First-principles data

With DFT-PBEsol, we obtain for a cubic GaP(110) slab (film thickness 17.3 Å) a surface energy of 0.89 J/m². When it is measured, the surface energy is 1.9 J/m² (zinc-blende, (110) face).